DFT results

At the r²SCAN+SOC level, Zr3Te5Se [R3] (remark: doubtful: it includes the strain energy of another functional's geometry) shows an enthalpy of formation of -1.14 eV/atom. According to WC, CsRb2KH4 [P4/mmm] (-4.5% biaxial strain in the (001) plane) has a theoretical E_gap of 2.06 eV. According to DFT (PBEsol), RbYS2 [R-3m] (1 GPa) has a lowest zone-centre optic mode frequency (negative when imaginary) of 82.31 cm⁻¹, an average lattice thermal conductivity at room temperature of 4.784 W/m·K, a phonon thermal conductivity perpendicular to the c-axis at room temperature of 5.344 W/m·K, a c-axis lattice thermal conductivity at room temperature of 3.663 W/m·K and a Tr(κL)/3 at room temperature with zero isotopic mass variance of 4.837 W/m·K. According to rVV10, I2BrF [C2/m] has an isotropic shear modulus μ (Hill approximation) of 4.06 GPa, a Young's modulus E in the Hill approximation of 11.05 GPa, a highest phonon frequency at q = 0 for the cell used in the calculation of 373.7 cm⁻¹, a mixing energy relative to IBr and IF in the Cmcm structure of -6.045 meV/atom and a VRH Poisson's ratio of 0.362. At the r²SCAN0 level, ordered Sn0.5Ge0.5O2 [I-4m2] ((001) plane strained biaxially by +2%, remaining dimensions unchanged) shows a theoretical E_gap of 3.97 eV. At the DFT (PBEsol) level, HfTaRh2 [P-1] shows a V/N of 16.6 Å^3/atom. According to PET-OMat-S+D3(BJ) (machine-learned potential), CaCd2ZnTe4 [R3m] has an enthalpy of formation of -0.57 eV/atom. At the MS1 level, ordered In0.25Ga0.25Al0.5P [Pmm2] shows an enthalpy of formation of -0.54 eV/atom. At the r2SCAN meta-GGA level, In2AlAs2Sb [P3m1] (at the lattice parameters of In2AlP2Sb) shows a lowest zone-centre optic mode frequency (negative when imaginary) of 31.62 cm⁻¹. According to mBJ, ordered Mg0.6Zn0.4O [Immm] (6 GPa) has a theoretical E_gap of 4.67 eV. At the r2SCAN meta-GGA level, ordered Sc0.5In0.5N [Pmm2] shows an enthalpy of formation of -1.02 eV/atom. According to HSE06 hybrid DFT, Sc2S [P-3m1] (ε = +3.6% along [1-100], all other strain components zero) has a theoretical E_gap of 0.00 eV. At the HSE06 hybrid DFT level, RbK3Na2As2 [P3m1] (-3% uniaxial strain along [11-20], other dimensions held) (remark: without LO-TO splitting) shows an ω_max(Γ) of 177 cm⁻¹. According to DFT (PBEsol), BaGaSi [P-6m2] (at the lattice parameters of BaCuSi) has a density of electronic states g(E) within roughly 0.2 eV on either side of the Fermi level of 0.523 states/eV per atom, an average Fermi velocity of 4.348 10⁵ m/s, a direction-averaged ωp of 3.625 eV, a bare in-plane plasma frequency ωp,ab of 4.123 eV, a Drude plasma energy ħω_p along the c axis of 2.328 eV and an orientationally averaged ρλ figure of merit of 19.86 10⁻¹⁶ Ω m². According to TASK, TiHfNbIr [F-43m] has a density of electronic states g(E) within roughly 0.2 eV on either side of the Fermi level of 1.000 states/eV per atom and an average Fermi velocity of 3.911 10⁵ m/s. At the PET-OMat-S (machine-learned potential) level, HfCuAg3Zn [R3m] shows an enthalpy of formation of 0.12 eV/atom. At the DFT (PBEsol) level, CaCuTeF [P4/nmm] shows a lowest zone-centre optic mode frequency (negative when imaginary) of 43.43 cm⁻¹, an average ε∞ of 7.351 and a static refractive index n(0) averaged over directions of 2.711. At the r2SCAN meta-GGA level, TaHfInC [P-6m2] shows a mass density of 12.34 g/cm3, an average nearest-neighbour interatomic distance of 2.431 Å, a cell length a of 3.202 Å, a c-axis lattice parameter of 14.74 Å and an average distance from the Hf site to its 3 nearest neighbors of 2.246 Å. According to r2SCAN meta-GGA, O3-LiMoO2 (2 GPa) (remark: without LO-TO splitting) has an ω_max(Γ) of 667 cm⁻¹. According to DFT (PBEsol), Co3Ag2Sn [C2/m] has a density of electronic states g(E) within roughly 0.2 eV on either side of the Fermi level of 0.869 states/eV per atom, a spin polarization near the Fermi level of -59.75 %, an isotropic shear modulus μ (Hill approximation) of 38.41 GPa, a Young's modulus E in the Hill approximation of 105.5 GPa, a largest single-site spin moment (m_max) of 1.820 Bohr magnetons and a VRH Poisson's ratio of 0.373. At the MS2 level, Ca2C [Fm-3m] shows a V/N of 20.6 Å^3/atom. According to PET-OMat-S+D3(BJ) (machine-learned potential), PbSi4C5 [R3m] has a V/N of 11.6 Å^3/atom. At the DFT (PBEsol) level, BeCu2GeSe4 [I-42m] shows an enthalpy of formation of -0.34 eV/atom. According to SevenNet-0 (machine-learned potential), Hf5Mo [Cmmm] has a V/N of 21.1 Å^3/atom. At the r2SCAN meta-GGA level, WInO4 [C2/m] shows a V/N of 11.9 Å^3/atom. According to DFT (PBEsol), MoNi5 [P-1] has a density of electronic states g(E) within roughly 0.4 eV on either side of the Fermi level of 1.030 states/eV per atom and a highest phonon frequency at q = 0 for the cell used in the calculation of 290.6 cm⁻¹. According to HSE06 hybrid DFT, V4FeMo3 [Fmmm] has a Debye temperature from elastic constants of 484.1 K. According to HSE03, NiCo2Ge2 [P3m1] has a single-crystal elastic constant C33 of 382.3 GPa, a single-crystal elastic constant C44 of 58.34 GPa, a VRH Poisson's ratio of 0.322, a vL (polycrystal) of 5.819 km s⁻¹, a polycrystalline transverse sound velocity of 2.980 km s⁻¹ and a Debye temperature from elastic constants of 428.6 K. In the lab, unstrained Fe3Al (Fm-3m) shows a saturation moment per atom of 1.3 μB. According to DFT-LDA, D03 Fe3Al ((111) in-plane biaxial strain of +1.2%) has a magnetization M of 1.52 μB per atom. At the HSE06 hybrid DFT level, BaMgAu2Sn [I-4m2] (remark: without LO-TO splitting) shows an ω_max(Γ) of 196 cm⁻¹. According to DFT-LDA, SnSi6C [P-42m] (remark: doubtful: it includes the strain energy of another functional's geometry) has an enthalpy of formation of 0.30 eV/atom. At the RPA@r²SCAN level, CaSnTe2 [P4/mmm] shows an enthalpy of formation of -1.06 eV/atom.